Calculated properties

compound	system	functional	remark	quadrupole coupling C_Q of ⁶⁷Zn [MHz]	field-gradient asymmetry η
amorphous Ga-Zn-O with Ga:Zn = 1:5	Zn atom (bonded to 4 O; 3.50 Å from the defect) at an O vacancy holding two H (charge +2; as one H on metal and a hydroxyl; the missing O was bonded to 4 Zn; nearest metals Zn at 1.9 Å, Zn at 2.0 Å, Zn at 2.4 Å, Zn at 2.7 Å and Zn at 3.5 Å)	r2SCAN	such values missed their lab check; a learned potential made the glass; the sign means little, as η is near 1	-13.9	0.91
amorphous In-Zn-O with In:Zn = 1:2	Zn atom (bonded to 4 O; 3.30 Å from the defect) at interstitial H (charge -1; as H on metal; nearest metals Zn at 1.6 Å, Zn at 1.8 Å, Zn at 2.5 Å, In at 2.9 Å and Zn at 3.3 Å)	r2SCAN	such values missed their lab check; a learned potential made the glass; usually not the lowest form at this charge	-13.2	0.15